Crystal	System	Method	Remark	Result
Al substituted for Ru at the metastable coincidence heterointerface between (110)-oriented RuAl and O-terminated (0001)-oriented α-quartz SiO2	Ru-site antisite 0.7 Å from the interface, one per 1.26 nm², 10:6 cell match, 0° rotation, SiO2 strain 1.1% and -1%	r²SCAN	not checked against measurements; an idealized interface, with no sites tried inside the SiO2; the partner has distorted; the clean interface may be only metastable; may not be fully relaxed; the host has moments that may be an artifact; the interface was relaxed in a higher electronic state	energy change on moving the solute from a substitutional site in bulk RuAl to the segregation site -1.43 eV
corundum (Al2O3)	Mg-for-Al substitution paired with a Ge-for-Al substitution (MgAl–GeAl), charge 0, atom: Mg with 6 O at 1.93 to 2.13 Å, part of the defect	r2SCAN ΔSCF	such values missed their lab check, which had only other elements; the frozen core may make Mg's shifts 10 to 20% too large	Mg 2p XPS chemical shift vs. Mg on the Al site (q = -1) 0.59 eV; initial-state contribution to the Mg 2p core-level shift relative to substitutional Mg on the Al site in charge state -1 0.59 eV; final-state component of the Mg 2p CLS (vs. Mg_Al with q = -1) 0.00 eV
hydroxylated monoclinic ZrO2(-111), with 4.5 bridging OH per nm²	surface O atom (bonded to 2 Zr, and to O of the adsorbate; 0.3 Å below the adsorbate-free surface's top heavy atom) beside adsorbed atomic O, coverage 0.75 per nm²	r2SCAN ΔSCF on r2SCAN+rVV10 geometries	its lab check passed, but had no case like this; a bond of the surface opens	O 1s CLS in the initial-state approximation, relative to the substrate peak 1.75 eV
beta-Ga2O3	Si-for-Ga substitution paired with a Li-for-Ga substitution (SiGa–LiGa), charge 0, spin 1/2, on the Ga site with 4 O at a mean 1.84 Å and the Ga site with 4 O at a mean 1.84 Å, about C1 symmetry, nucleus: Ga with 4 O at 1.83 to 1.86 Å, 3.3 Å from the atom with the most spin	r2SCAN on HSE06 geometries	the isotropic part lacks core polarization; in a test radical the isotropic part was over 25% off the all-electron value	isotropic hf interaction constant a of ⁶⁹Ga -19.3 MHz; ⁶⁹Ga anisotropic hyperfine parameter b (A∥ = a + 2b) 0.61 MHz